First-principles data

LDA (VWN) predicts that ordered Sc0.5In0.5N (space group P-4m2) (remark: doubtful: it includes the strain energy of another functional's geometry) has an excess enthalpy over a mechanical mixture of F-43m InN and F-43m ScN of 7.268 meV atom⁻¹.
LDA (VWN) gives Sc3InN4 (space group P-43m) (remark: doubtful: it includes the strain energy of another functional's geometry) an excess enthalpy over a mechanical mixture of F-43m InN and F-43m ScN of 1.684 meV atom⁻¹.